Simulation summary

Crystal, Space group, System, Theory, EA [eV]
Ga₃In₂P₄As (100) surface, Imm2, slab thickness = 6.0 Å, DFT (r2SCAN), 4.80
CuCoSr₂P₂ (112̄0) surface, P6̄m2, slab thickness = 5.9 Å, hybrid DFT (HSE06), 2.80